First-principles data

O vacancy near the interface of monoclinic HfO2(001) on amorphous SiO2, 3.5 Å into the monoclinic HfO2 layer from interface 2, 3-fold coordinated by Hf; HSE (remark: one site in one model; this method missed its lab check); isotropic Hf-177 hyperfine coupling of the atom with the most spin (charge state -1): 9.7 MHz